DFT results

compound & symmetry & theory & remark & result \\
\hline
monoclinic Ag$_{3}$TcBr$_{2}$F$_{6}$ & C2/m & r2SCAN & - & energy of formation -1.55 eV per atom \\
monoclinic bismuth indium sulfide (Bi$_{3}$In$_{5}$S$_{12}$) & C2/m & r2SCAN & - & electron density of states mass 1.3 m_e; effective density of conduction states at 300 K 3.7e+19 per cm³; distance to the next conduction band 0.10 eV; hole mass 2.8 m_e; hole density of states mass 3.0 m_e; effective density of valence states at 300 K 1.3e+20 per cm³ \\
orthorhombic intermetallic SrAu$_{2}$Zn$_{5}$ & Immm & r2SCAN & - & resistivity times mean free path along worst axis 14.4 ×10⁻¹⁶ Ω m² \\
LiAlB14 & Imma & r2SCAN & - & volume 7.7 Å³ per atom \\
rhombohedral manganese zirconium sulfide (Mn$_{3}$Zr$_{3}$S$_{8}$) & R$\bar{3}$m & r2SCAN & - & volume 21.0 Å³ per atom \\
monoclinic intermetallic RhIr & C2/m & r2SCAN & - & elastic constant (C11) 647 GPa; elastic constant (C12) 154 GPa; elastic constant (C13) 188 GPa; elastic constant (C22) 634 GPa; elastic constant (C23) 210 GPa; elastic constant (C33) 589 GPa \\
monoclinic potassium europium chromium oxide (KEuCr$_{2}$O$_{8}$) & C2/m & r2SCAN & - & elastic constant (C46) -1.5 GPa \\
orthorhombic intermetallic Ba$_{2}$IrPtAl$_{4}$ & Amm2 & r2SCAN & - & absorption of a small sphere in water (400 to 700 nm) 26 μm²/μm³; absorption of a small sphere in water (700 to 1350 nm) 7.1 μm²/μm³ \\
monoclinic ordered ScHf$_{0.5}$Zr$_{0.5}$P$_{2}$ & P2/m & r2SCAN & - & quadrupole coupling size (Zr) 4.53 MHz; highest NQR line (Zr) 1.35 MHz \\
rhombohedral Sr$_{2}$Pt$_{6}$BP & R$\bar{3}$m & r2SCAN & - & volume 17.9 Å³ per atom \\
monoclinic cesium terbium dysprosium sulfide (Cs$_{3}$Tb$_{2}$DyS$_{6}$) & C2/m & r2SCAN+rVV10 shifted to the HSE06 gap & 4f levels left out & onset of direct absorption at 1 per μm 3.56 eV; computed onset above band gap 0.57 eV; onset of direct absorption at 10 per μm 3.71 eV; direct absorption at 589 nm 0.00 per μm; efficiency of an ideal solar cell 0.5 μm thick by direct absorption 0.9 % \\
monoclinic cesium sodium thorium oxide (CsNaThO$_{3}$) & P2$_{1}$/m & r2SCAN & - & electron mass (normal to the ab plane) 0.50 m_e; electron mass (along b) 0.53 m_e; electron mass (along a) 0.82 m_e \\
In3AlSb4 & P-43m & r2SCAN+rVV10 & - & electrons per atom (filled shells, In 5s) 1.1; band centre from the valence band top (filled shells, In 5s) -5.90 eV; electrons per atom (filled shells, In 5p) 1.9; electrons per atom (filled shells, Al 3p) 1.9; electrons per atom (filled shells, Sb 5s) 1.5; band centre from the valence band top (filled shells, Sb 5s) -9.36 eV \\
MnSbTe & P21/c & r2SCAN+rVV10 & - & net moment 1.33 μB per atom \\
orthorhombic intermetallic TiFe$_{3}$ & Cmcm & r2SCAN & - & magnetisation 1.28 T; spin polarisation at Fermi level -44 % \\
orthorhombic tantalum niobium antimonide (TaNb$_{6}$Sb) & Amm2 & r2SCAN & - & resistivity times mean free path along worst axis 21.0 ×10⁻¹⁶ Ω m² \\
WMo3Te2Se6 & P3m1 & r2SCAN+rVV10 shifted to the HSE06 gap & - & computed onset above band gap 0.60 eV; onset of direct absorption at 10 per μm 1.76 eV; direct absorption at 589 nm 21 per μm; efficiency of an ideal solar cell 0.5 μm thick by direct absorption 16.6 % \\
monoclinic sodium lanthanum protactinium selenide (Na$_{2}$LaPaSe$_{4}$) & P2/m & r2SCAN+rVV10 & - & computed band gap with spin-orbit coupling 0.00 eV \\
orthorhombic niobium nickel boride (Nb$_{2}$Ni$_{3}$B$_{2}$) & Cmmm & r2SCAN & - & states at the Fermi level 0.53 per eV per atom \\
Pa3SiN6 & Cmc21 & HSE06 & - & computed least direct gap 0.76 eV \\
monoclinic potassium lithium hafnium sulfide (K$_{2}$Li$_{2}$HfS$_{4}$) & C2/m & r2SCAN shifted to the HSE06 gap & - & refractive index at 589 nm (along c) 2.23; refractive index at 589 nm (perpendicular to the bc plane) 2.34; refractive index at 589 nm (along b) 2.43 \\
Hf3Pd5 & P4/mmm & r2SCAN & - & resistivity times mean free path along worst axis 23.7 ×10⁻¹⁶ Ω m² \\
tetragonal yttrium platinum silicide (YPt$_{2}$Si$_{2}$) & P4/nmm & r2SCAN & - & mean Bader charge (Y) 1.81 e; mean Bader charge (Pt) -1.87 e; mean Bader charge (Si) 0.97 e \\
orthorhombic thallium calcium rhodium fluoride (TlCaRhF$_{6}$) & Imma & r2SCAN & - & distance to the next valence band 0.11 eV \\
monoclinic K$_{2}$SrP$_{2}$O$_{7}$ & P2$_{1}$/c & r2SCAN & - & electron density of states mass 0.52 m_e; effective density of conduction states at 300 K 9.3e+18 per cm³; distance to the next conduction band 0.59 eV; hole mass 13 m_e; hole density of states mass 10 m_e; effective density of valence states at 300 K 8.5e+20 per cm³ \\
cubic ordered Ba$_{0.25}$Sr$_{0.75}$Te & Pm$\bar{3}$m & r2SCAN+rVV10 & - & elastic constant (C11) 86.1 GPa; elastic constant (C12) 10.1 GPa; elastic constant (C44) 14.7 GPa \\
orthorhombic RbOH·H$_{2}$O & Cmc2$_{1}$ & r2SCAN & - & mean Bader basin volume (Rb) 26.0 Å³; mean Bader basin volume (O) 18.6 Å³; mean Bader basin volume (H) 1.8 Å³ \\
monoclinic MgFe$_{2}$AsO$_{4}$ & C2/c & r2SCAN+U & - & states at the Fermi level 0.017 per eV per atom \\
trigonal palladium rhodium telluride (Pd$_{2}$RhTe$_{6}$) & P$\bar{3}$1m & r2SCAN+rVV10 & - & energy of formation -0.40 eV per atom \\
tetragonal titanium aluminum antimonide (TiAlSb) & I4/mmm & r2SCAN & - & permittivity at 633 nm (ε1) 6.1; permittivity at 633 nm (ε2) 14 \\
orthorhombic calcium palladium arsenide (CaPdAs) & Pnma & r2SCAN & - & nearest neighbours (Pd–As) 2.56 Å; nearest neighbours (Ca–As) 3.03 Å \\
triclinic C$_{16}$H$_{15}$NO$_{8}$ & P$\bar{1}$ & HSE06 & - & computed band gap 3.14 eV \\